* Co2NbGa (space group P4/mmm, tetragonal), (111) face, slab: large: RPBE nitrogen adsorption energy calculated with the RPBE functional -0.77 eV
* LiUO2(BO3) (space group P21/c), (100) surface, atoms: as cut: r2SCAN+rVV10 semilocal ionization energy 5.45 eV, depth of the conduction band minimum below the vacuum level in semilocal DFT 3.08 eV
* VCuAl2 (space group P4/mmm, tetragonal): r²SCAN maximum magnetic moment on an individual atom 1.41 Bohr magnetons, net magnetization 0.00 T, unsigned degree of spin polarisation at E_F 0.00 %, lowest energy among non-FM spin configurations, referenced to FM -50 meV per magnetic atom
* Li3Zn2SbO6 (space group C2/m): HSE06 calculated direct gap E_g^dir 4.78 eV, calculated band gap with SOC 4.61 eV, D_calc 5.31 g/cm3, decomposition energy ΔE_d (compound minus competing phases) 22 meV per atom
* OsCd8Ge7P16 (space group I-4, tetragonal): r2SCANh net spin moment 0.00 Bohr magnetons per atom
* Ba2Ca2Cu3HgO8 (space group P4/mmm, tetragonal): r²SCAN D_calc 6.11 g/cm3, decomposition energy ΔE_d (compound minus competing phases) 3 meV per atom, cohesive energy 4.61 eV/atom, DOS at E_F 0.02 per eV per atom
* Cu2BeSnS4 (space group I-42m, tetragonal): r²SCAN hydrogenic donor ionization energy E_D 19.3 meV, effective donor Bohr radius a_D 32.7 angstrom, static relative permittivity ε_r screening a point charge 11.4
* Sr2ScO3 (space group Immm, orthorhombic): r²SCAN net spin moment 0.00 Bohr magnetons per atom
* Zr3TeCl7 (space group P3m1, trigonal): r2SCAN+rVV10 (remark: the magnetic order is undecided) maximum magnetic moment on an individual atom 0.50 Bohr magnetons, net magnetization 0.11 T, lowest energy among non-FM spin configurations, referenced to FM -1 meV per magnetic atom
* Sr2Cu6P5 (space group I4/mmm, tetragonal): GGA-PBEsol shear modulus G 58 GPa, E-modulus 146 GPa
* Mo4FeB3 (space group I4/mcm, tetragonal): r²SCAN volume 11.1 Å³/atom
* KAuHg (space group Pnma): r²SCAN shear modulus G 12 GPa, E-modulus 33 GPa